Calculated properties

Crystal; Symmetry; Method; Atomic volume [Å3/atom]
tetragonal Ru4PtNi3; P4/mmm, tetragonal; GGA-PBE; 13.0
ScAl3O6; R-3; r²SCAN; 9.8